Computed values

compound  symmetry  case  functional  remark  result  expt.
indium bismuth telluride In3BiTe4  I4/mmm, no. 139  Bi_In^{0} (site 2 of 2), 32-atom supercell, referenced to the pure elements  HSE  doubtful: it includes the strain energy of another functional's geometry  defect formation energy 0.35 eV  -
platinum niobium telluride PtNb2Te6  C2/m, no. 12  two-dimensional (2D) nanosheet, 2 ML  HSE  -  density of states within about 0.2 eV of the Fermi level 0.198 states/eV per atom  -
intermetallic NbVFe2 (110)  P4/mmm, no. 123  3.9 Å thick film  DFT-LDA  doubtful  net moment 0.25 μB/atom  -
TaWS3Se  Pm, no. 6  Sb_S (site 6 of 6), on 1 of 12 sublattice sites  rVV10  -  density of states within about 0.4 eV of the Fermi level 0.506 states/eV per atom  -
RhCoNiAl  I-4m2  neutral Ni-on-Al antisite, 32-atom cell  GGA-PBEsol  -  density of states within about 0.4 eV of the Fermi level 1.171 states/eV per atom; spin polarisation near the Fermi level -41.67 %; largest spin moment on one atom 1.409 μB  -
K2P3  Fmmm  neutral P interstitial, 30-atom cell, P-rich  r²SCAN+D3(BJ)-ATM  doubtful: it includes the strain energy of another functional's geometry  defect formation energy 1.12 eV  -
HgZn6S5Se2  Cm, no. 8  N_S (site 1 of 5), on 1 of 15 sublattice sites  r²SCAN  -  lattice constant a 6.668 Å; lattice constant b 3.850 Å; lattice constant c 22.69 Å; mean distance from the doped site to its 4 nearest neighbours 1.967 Å; change in volume per atom -2.550 %  -
intermetallic MgNiIn5  P4/mmm, no. 123  Ca_Mg, on 1 of 4 sublattice sites  r²SCAN  -  density of states within about 0.4 eV of the Fermi level 0.401 states/eV per atom  -
intermetallic CoNi2Al2  -  (001)-oriented film, approximately 7 Å thick, indexed in the ordered unit cell, with Cu on the outermost Ni sites  HSE12s  -  density of states within about 0.2 eV of the Fermi level 0.234 states/eV per atom; spin polarisation near the Fermi level -22.52 %; largest spin moment on one atom 1.604 μB  -
hafnium zirconium carbide Hf2Zr3C5  C2/m, no. 12  (100) face, 19.0 Å thick film  SevenNet-0 (machine-learned potential)  -  surface energy 3.45 J/m2  -
SrB2C2 (100)  P4/mbm, no. 127  8.1 Å thick film  HSEsol+SOC  -  computed band gap 1.33 eV  -
ZnScAlSnN4  Pm, no. 6  -  PET-OMat-S (machine-learned potential)  -  volume 13.2 Å³/atom  -
intermetallic Y2FeAl6  Fm-3m, no. 225  -  GGA-PBEsol  -  density 4.095 g/cm³; mean distance to the nearest neighbour 2.504 Å; lattice constant a 8.625 Å; mean distance from Al to its 5 nearest neighbours 2.693 Å  -
ZrTiNbN3  I4mm  -  GGA-PBEsol  -  density of states within about 0.4 eV of the Fermi level 0.401 states/eV per atom  -
FrAsSe3  P21, no. 4  -  GGA-PBEsol  -  computed smallest direct gap 1.317 eV  -
Sc8ZnCuSe2S4  C2/m  -  MACE-MPA-0 (machine-learned potential)  -  volume 18.7 Å³/atom  -
rutile VO2  P42/mnm  (100) surface, 4.5 Å film  GGA-PBEsol  -  work function 5.42 eV  VO2 (P21/c): work function 4.81 eV
francium sodium hydride FrNaH2  P4/nmm, no. 129  (100) face, 4.5 Å thick film  MS-PBEl  -  computed band gap 3.35 eV  -
intermetallic La2Ag3Cu2  C2/m, no. 12  Au_Ag (11-fold site), on 1 of 12 sublattice sites  MS-PBEl  -  density of states within about 0.4 eV of the Fermi level 0.594 states/eV per atom  -
intermetallic ZrCuGa  P-6m2, no. 187  Cu_i^{0}, 36-atom supercell, referenced to the pure elements  GGA-PBEsol  -  defect formation energy 0.71 eV  -
intermetallic Sr2ZnGa2  C2/m, no. 12  Va_Ga^{0} (9-fold site), 30-atom supercell  HSE  -  density of states within about 0.4 eV of the Fermi level 0.497 states/eV per atom  -
HfZr2Ti5N8  R3m  -  HSE  -  energy of formation -1.78 eV/atom  -
Hf4NbC5  I4/m  (100) surface, 14.5 Å film  r²SCAN  -  density of states within about 0.2 eV of the Fermi level 0.191 states/eV per atom  -
PtGeSe  Pca21, no. 29  -  HSE  -  computed band gap 0.92 eV  -